[r2SCAN+rVV10] SiF4 on the bare In2O3(111) surface, bixbyite structure, coverage 0.56 × 10¹⁴ cm⁻², molecular state (remark: at best metastable, as a reacted form is lower in r2SCAN+rVV10): shortest bond from adsorbate F to surface In = 2.16 Å, shortest bond from adsorbate Si to surface O = 1.68 Å, largest Δd(Si-F) on adsorption = 0.232 Å
[DFT (r2SCAN)] germanium (space group Fd-3m) with a substitutional titanium concentration of 1.4×10²¹ atoms/cm³ (3.12 at.%), periodically repeated neutral dopants, lattice constants fixed at the undoped r2SCAN values, no SOC, L-point conduction band edge (remark: not checked against measurements): number of free carriers per dopant atom in the host bands = 0.00
[r2SCAN molecular dynamics] pristine TiN(100) after an uptake of 22.4 H atoms nm⁻², recoil ejection of NH3 from the surface, surface-normal impulse toward the vacuum on all of NH3, linked to the slab by 1 N–Ti bond, its N located 0.64 Å below the uppermost atom, 0.71 nm² cell at 0 K (remark: not checked against measurements; may be off, as the trajectory didn't conserve energy well; the threshold for a recoil of one of its atoms alone could be quite different): threshold recoil energy = 1.15 eV, threshold recoil energy divided by the unrelaxed removal energy = 1.00
[binary-encounter-Bethe (BEB) theory on G0W0 levels//ωB97X-D3(BJ)] gaseous SeI4, name: selenium tetraiodide (remark: not checked against measurements): electron collisional ionisation rate coefficient in a Maxwellian plasma with kT_e = 2 eV = 2.1e-15 m³/s, electron collisional ionisation rate coefficient in a Maxwellian plasma with kT_e = 3 eV = 1.3e-14 m³/s, electron collisional ionisation rate coefficient in a Maxwellian plasma with kT_e = 5 eV = 6.7e-14 m³/s, electron collisional ionisation rate coefficient in a Maxwellian plasma with kT_e = 10 eV = 2.7e-13 m³/s
[LDA on r2SCAN+rVV10 geometries] a shorted capacitor of polar (Pca21) Hf0.5Zr0.5O2 (111) between Ru(0001) electrodes, 6 cation planes thick, ordered alloy, hcp Ru strained to fit the film, abrupt single-domain model, polarization counted from cubic fluorite, with W in place of the metal of the electrode's first plane at its top interface, polarized away from the top interface (remark: the same calculation in HSE06 missed its lab check): electron Schottky barrier height with polarization pointing away from the interface = 1.27 eV, electron SBH at the interface on the head side of the polarization vector = 1.71 eV, hole barrier Φ_h at the interface with negative bound polarization charge = 2.68 eV, hole Schottky barrier height with polarization pointing toward the interface = 2.24 eV
[r2SCAN on r2SCAN+rVV10 geometries] bare Mo(110) slab, surface Mo atom (bonded to 10 Mo, and to C of the adsorbate; 0.1 Å above the adsorbate-free surface's top heavy atom) beside intact adsorbed COS, adsorbed at a surface density of 0.89 × 10¹⁴ per cm² (remark: partly dissociated, with a bond stretched by over 18%; at best metastable, as a reacted form is lower): Bader atomic charge q(Mo) in the electronic ground state = 0.26 e, final-state Bader charge of Mo, including the core-hole charge = -0.19 e
[DFT (r2SCAN)] diffusion of the interstitial H along the coincidence interface of Al3Sc(111) with N-terminated wurtzite AlN(000-1), 4:13 coincidence cell, rotation angle 13.9°, AlN strained by 3.2% and 3.2% (remark: this method missed its lab check; an idealized interface): ΔE_seg (reference: same defect in bulk Al3Sc, negative = segregation favored) = -1.02 eV
[DFT (PBEsol)] polar orthorhombic (Pca21) ZrO2 with Al on 12.5% of the cation sites and compensating vacancies on 3.12% of the O sites, with the dopants filling adjacent cation planes in turn, normal to the polar phase's c axis, stress-free, Zr28Al4O62 cell, uniform polarization reversal with oxygen crossing the cation planes, through Pbcm (remark: not checked against measurements; the polar phase is strongly distorted): switching barrier E_b = 94.5 meV per formula unit, reaction energy of polarization switching, E_final − E_initial, without dopant rearrangement = -0.1 meV per formula unit, half the switched polarization along c = 74.0 μC cm⁻²
[HSE06-D3(BJ)//r2SCAN+rVV10] GaAs(110) terminated by one OH per top Ga and one H per top As, etch step *Ga + *AsH + HF(g) + NH3(g) → *Ga-F + *AsH-H + NH3(g) (HF splitting its H-F bond over Ga and AsH, with NH3 as the proton's relay), periodic surface cell, 1.35 nm² in area (remark: not checked against measurements; other bonds change too; the surface is metastable, as it has a lower form): energy barrier of the back reaction from the adsorbed products = 0.46 eV
[DD-PBE0 on HSE06 geometries] wurtzite aluminum nitride, sodium on the aluminum site, charge 0, spin 1, about Cs symmetry, nucleus: Na with 4 N at 2.15 to 2.21 Å, part of the defect, 2.21 Å from the atom with the most spin (remark: the isotropic part lacks core polarization): a_iso(²³Na) = -7.24 MHz, b(²³Na) [A∥ = a + 2b] = -6.38 MHz
[transition-state theory on PBEsol with r2SCAN+rVV10's prefactor] single Pt adatom at a close-packed step on vicinal Ir(100) (remark: the same calculation in r2SCAN+rVV10 missed its lab check on barriers): rate constant k(25 °C) per path for hops along the step's lower edge = 0.064 s⁻¹, rate constant k(100 °C) per path for hops along the step's lower edge = 37 s⁻¹, rate constant k(250 °C) per path for hops along the step's lower edge = 52000 s⁻¹, rate constant k(400 °C) per path for hops along the step's lower edge = 2.9e+06 s⁻¹
[rev-vdW-DF2] gaseous Os(C14H15)(C5Me5) (C14H15 has SMILES Cc1c2c(c(C)[c-]3cccc13)CCC2), from the crystal with space group P-1, 2 formula units per primitive cell, hypothetical packing copied from the Ru analogue: μ = 0.86 D, harmonic wavenumber of the lowest-frequency vibrational mode = 12 cm-1, average Os–C bond length = 2.203 Å